formula & space group & case & theory & heat of formation [eV/atom] \\
\hline
CaAuCd & Pnma & - & r2SCAN meta-GGA & -0.67 \\
Ag2Cs5Cl4 & P4/mmm & - & vdW-DF3-opt2 & -1.54 \\
MoBiYO6 & Pca21 & - & r2SCAN meta-GGA & -2.46 \\
Li12CaGe4 & Im-3 & no spin & r2SCAN meta-GGA & -0.06 \\
CoThH8 & Fm-3m & - & r2SCAN meta-GGA & -0.05 \\
LiBeP & P4/nmm & - & r2SCAN meta-GGA & -0.67 \\
Zr2CaSrO6 & R3 & - & DFT (PBEsol) & -3.36 \\
Na2Au & I4/mcm & - & r2SCAN meta-GGA & -0.28 \\